First-principles data

compound, symmetry, system, functional, remark, result
cubic ZnS, -, "P on the S site (P_S), total spin moment of 1 μB in the 0 charge state and 0 μB in the -1 charge state", DD-r2SCAN, -, mass-weighted displacement ΔQ between the charge states (0/-1) 2.58 amu^½ Å; largest displacement of an atom between the charge states (0/-1) 0.19 Å
beta-Ga2O3, C2/m, "Al on Ga's site next to a vacancy of O, on the Ga site with 6 O neighbours at a mean 2.00 Å and the O site with 3 Ga neighbours at a mean 1.87 Å, net spin 1 μB at charge +1 and 0 μB at charge 0, in a metastable form at charge +1", HSE, one charge is never the lowest (negative U); the pair isn't bound at some charges, mass-weighted displacement ΔQ between the charge states (+1/0) 3.38 amu^½ Å; largest displacement of an atom between the charge states (+1/0) 0.25 Å
H atom in an interstitial position near the boundary between orthorhombic HfO₂(100) and amorphous SiO₂, -, "z = 1.0 Å into a-SiO₂ (z = 0 at interface 2), nearest bonded atoms 1 O at q = +1, 1 Hf and 1 Si at q = -1", HSE, one site in one model; this method missed its lab check; includes rebonding, mass-weighted displacement ΔQ between the charge states (+1/-1) 10.3 amu^½ Å
4H-SiC, P63mc, "Mg on Si's site next to Si on C's site, on the quasi-cubic site of C and the quasi-cubic site of Si, net spin 1 μB at charge -1 and 0 μB at charge -2", HISS, the pair isn't bound at some charges, mass-weighted displacement ΔQ between the charge states (-1/-2) 0.82 amu^½ Å; largest displacement of an atom between the charge states (-1/-2) 0.06 Å